(101) face of alpha-cristobalite SiO$_2$ carrying 4.9 hydroxyls per square nanometre as single silanols, surface O atom (bonded to Si, and to Si of the adsorbate; level with the adsorbate-free surface's top heavy atom) beside the adsorbed product of the step O-SiMe2(NMe2)* + HCOOH → O-SiMe2(O2CH)* + HNMe2 (earlier: SiMe2(NMe2)2 binds at O-H and loses NMe2 as HNMe2), adsorbate coverage of 0.61 per nm² by HSE06 ΔSCF on r2SCAN+rVV10 geometries (remark: its lab check passed, but had no case like this; the product may have lower forms) -> O 1s binding energy (referenced to the vacuum level of the adsorbate-free surface, calibrated to one measured line) 537.97 eV, oxygen 1s core-electron binding energy shift (ΔCEBE) from the same level in the substrate 0.02 eV
amorphous Al2O3 with 7.2 OH per nm², O atom (bonded to C and Hf, and to Al of the surface; O-C 1.42 Å, O-Hf 2.23 Å, O-surface Al 1.78 Å) of intact adsorbed Hf(OMe)4, coverage 0.90 per nm² by PBEsol ΔSCF on r2SCAN+rVV10 geometries (remark: its lab check passed, but had no case like this; one small patch, and a learned potential made the glass; the surface is metastable, as it has a lower form; partly dissociated, with a bond stretched by over 18%; a bond of the surface opens) -> O 1s binding energy (referenced to the vacuum level of the adsorbate-free surface, calibrated to one measured line) 537.15 eV, oxygen 1s core-electron binding energy shift (ΔCEBE) from the same level in the substrate 1.11 eV
hydroxylated monoclinic HfO2(-111), with 2.3 terminal OH and 2.3 bridging OH per nm², O atom (bonded to C and Si; accepting an H bond from O) of intact adsorbed (3-aminopropyl)triethoxysilane, coverage 0.76 per nm² by HSE06 ΔSCF on r2SCAN+rVV10 geometries (remark: its lab check passed, but had no case like this; partly dissociated, with a bond stretched by over 18%; a bond of the surface opens) -> O 1s binding energy (referenced to the vacuum level of the adsorbate-free surface, calibrated to one measured line) 536.86 eV, oxygen 1s core-electron binding energy shift (ΔCEBE) from the same level in the substrate 1.66 eV